| Crystal | Method | Oxygen coverage θO [ML] |
|---|---|---|
| oxygen on Mo(110), after 81 L of O2 at 450 K | kinetic Monte Carlo on r2SCAN (VASP) | 0.70 |
| oxygen on a monolayer of Rh on Ir(111), after 3 L of O2 at 600 K | kinetic Monte Carlo on the mean of r2SCAN and BEEF-vdW | 0.18 |
| O/Rh(111) (30 L O2 at 200 K) | kinetic Monte Carlo on BEEF-vdW (VASP, hop ceiling: 0.03) | 0.38 |
| oxygen on the Ir(111)-supported Pt monolayer following 1000 L O2 exposure at 450 K | kinetic Monte Carlo on r2SCAN (VASP) | 0.00 |